Calculations on TcAsP₃ (space group P-1) with r²SCAN yield a calculated density of 5.27 g/cm^3, an energy above the lowest-energy combination of other phases of 16 meV atom⁻¹ and an E_coh of 4.26 eV per atom.